Simulation summary

When Y2Bi2Se3Te3 [Cm] (-4.5% biaxial strain in the (100) plane) is calculated with PBE+D3(BJ), the calculated energy band gap is 0.73 eV.
When Ag7 Cd1 [Cmmm] (ε_biax = +2% in the (010) plane) is calculated with PET-OMat-S (machine-learned potential), the mean atomic volume is 18.3 Å^3/atom.
We ran PW91 on As2 Cl2 Cr1 Zn3 [Cmm2] (applied [010]–[001] shear of +6.75%) and found that its calculated energy band gap is 0.00 eV.
When Li1 P1 Se2 [Cc] is calculated with DFT-PBEsol, the hole eff. mass (directional harmonic avg.) is 0.345 m₀.